We ran DFT-PBEsol on CaIrO3-type Al2O3 (Cmcm) (at 1.5 GPa) and found that its average electron effective mass is 0.36 m0.
We ran hybrid DFT (HSE06) on Ga$_2$BN$_3$ (Imm2) (under 2.5 GPa pressure) and found that its average electron effective mass is 0.31 m0.
We ran DFT (r2SCAN) on HfTi$_7$O$_{16}$ (P1) (uniaxially strained by -1% along [001]) and found that its average electron effective mass is 1.42 m0.
We ran DFT-PBEsol on Cd$_6$MgZnS$_6$Se$_2$ (Fmm2) ((010) in-plane biaxial strain of +1.2%) and found that its average electron effective mass is 0.12 m0.
When Zr2HfSn2Se10 (P3m1) is calculated with rev-vdW-DF2 (remark: doubtful: the gap is so narrow that the bands may be inverted), the average electron effective mass is 0.42 m0.
When LiAgB2S4 (I-4) (+3.38% shear strain between [110] and [001]) is calculated with DFT-PBEsol, the average electron effective mass is 0.45 m0.
When Mg$_2$Hg$_3$ZnS$_6$ (P3m1) (under 2 GPa pressure) is calculated with DFT (r2SCAN), the average electron effective mass is 0.14 m0.
When SrSiVSbO$_8$ (P3) is calculated with DFT (r2SCAN) (remark: doubtful), the average electron effective mass is 5.53 m0.
When TeBr (P-1) (on the lattice of TeI) is calculated with r²SCAN+D3(BJ), the average electron effective mass is 0.37 m0.
When TaO2 (I41/a) (+3% shear strain between [110] and [001]) is calculated with r²SCAN+SOC, the average electron effective mass is 1.75 m0.
When SrAg$_2$SnS$_3$Se (P2$_1$) is calculated with DFT (r2SCAN), the average electron effective mass is 0.29 m0.
When CdMnTe$_2$ (Cm) ((001) in-plane biaxial strain of -2%) is calculated with DFT (r2SCAN), the average electron effective mass is 0.91 m0.
We ran DFT (LDA) on boron nitride (F$\bar{4}$3m) and found that its average electron effective mass is 0.38 m0.
When In$_2$Ga$_3$P$_5$ (Cm) (uniaxially strained by +2.4% along [010]) is calculated with DFT (r2SCAN) (remark: doubtful), the average electron effective mass is 0.10 m0.
We ran HSE06+D3(BJ) on C$_{10}$H$_8$Cl$_2$CuI$_2$N$_2$ (P$\bar{1}$) (uniaxially strained by +0.5% along [100]) (remark: doubtful) and found that its average electron effective mass is 2.83 m0.
We ran DFT (r2SCAN) on Cd$_5$ZnS$_3$Se$_3$ (P3m1) and found that its average electron effective mass is 0.13 m0.
When CAl$_4$Cl$_6$O (R3m) is calculated with r²SCAN+rVV10, the average electron effective mass is 1.52 m0.
We ran DFT-PBEsol on SrGeSb$_2$O$_8$ (C2/m) and found that its average electron effective mass is 0.35 m0.
When MoWN$_4$ (P$\bar{6}$m2) is calculated with revTPSS, the average electron effective mass is 0.64 m0.
We ran DFT (LDA) on AgGaSe$_2$O$_8$ (C2/m) (uniaxially strained by +2.4% along [001]) and found that its average electron effective mass is 0.41 m0.
We ran DFT-PBEsol on In$_4$Hf$_2$GeO$_{12}$ (P1) (in the In$_4$Hf$_2$SnO$_{12}$ lattice) and found that its average electron effective mass is 0.27 m0.
When Pb$_2$CPNIBr (Pm) is calculated with HLE17, the average electron effective mass is 0.84 m0.
When H$_4$Hg$_2$N$_2$BrCl (Pmm2) is calculated with DFT-PBEsol, the average electron effective mass is 0.55 m0.
We ran DFT-PBEsol on Cd8S6TeSe (Pm) (on the lattice of Hg8S6TeSe) and found that its average electron effective mass is 0.09 m0.
When CuC2N3 (Pnma) (+2% biaxial strain in the (001) plane) is calculated with DFT-PBEsol (remark: doubtful), the average electron effective mass is 0.62 m0.
We ran DFT-PBEsol on TlAsP2O6 (P21) (remark: doubtful) and found that its average electron effective mass is 4.44 m0.
We ran BEEF-vdW on Ba$_3$GeS$_4$ (P4/mmm) and found that its average electron effective mass is 0.30 m0.
When Zn4S2SeTe (P3m1) (-1% uniaxial strain along [0001]) is calculated with DFT-PBEsol, the average electron effective mass is 0.13 m0.
When Cs2SrF4 (I4/mmm) is calculated with vdW-DF, the average electron effective mass is 0.48 m0.
We ran DFT-PBEsol on MgCd$_2$Te$_3$ (Cc) (uniaxially strained by -0.5% along [010]) and found that its average electron effective mass is 0.10 m0.
When tetragonal GaAsS4 (I-4, tetragonal) is calculated with DFT (LDA), the average electron effective mass is 0.56 m0.
When krypton (P6$_3$/mmc) (under 0.5 GPa pressure) is calculated with MS2, the average electron effective mass is 0.49 m0. When Kr (solid, Fm-3m) at ambient pressure is measured, the electron mass is 0.5 m_e (from Wannier series of methyl iodide impurity, impurity absorption spectra).